{"compound": "gas-phase dissociative electron attachment e⁻ + TeCl(SMe) → TeCl + SMe⁻", "method": "CCSD(T)//ωB97X-D3(BJ)", "remark": "not checked against measurements", "thermochemical onset at 0 K [eV]": 0.38}
{"compound": "Pca2₁ HfO2 with 3.12% Gd on cation sites and 1.56% F on anion sites", "system": "zero stress, single Hf31GdO63F SQS cell, homogeneous polarization switching with polar and spacer layers interchanged", "method": "r²SCAN+rVV10", "remark": "not checked against measurements; another path to the same state is lower", "ferroelectric switching barrier [meV per formula unit]": 94.9}